Simulation summary

According to r2SCAN+rVV10, MoCrGaC (No. 164) has a formation energy of -0.08 eV per atom.
At the TM level, HfSn₂PtS₈ (No. 156) (+1.2% biaxial strain in the (0001) plane) shows a median energy of the optical transitions of 4.346 eV.
According to GAM, Li₂SrGeSe₄ (No. 121) (at 1.5 GPa) has a theoretical band gap of 1.47 eV.
According to PBEsol, TiGeSi₂O₈ (No. 143) (remark: doubtful) has a hole mass (harmonic mean over directions) of 2.097 m_e.